Q: What does DFT-r2SCAN give for Ca2LaOsO6 (space group Pc, monoclinic)?
A: The largest atomic moment is 1.38 μB, the magnetisation is 0.00 T and the lead of parallel spins over the best other order is -18.5 meV per magnetic atom.

Q: What does r²SCAN+D4 give for Bi2Ge2Te5 (space group C2/m, monoclinic)?
A: The net magnetic moment is 0.00 μB per atom.

Q: What does r²SCANh give for NaLi2MgAlS4 (space group P21, monoclinic)?
A: The formation energy is -1.52 eV per atom.

Q: What does DFT-r2SCAN give for LiCu2TaSe4 (space group P-42m)?
A: The calculated least direct gap is 2.10 eV.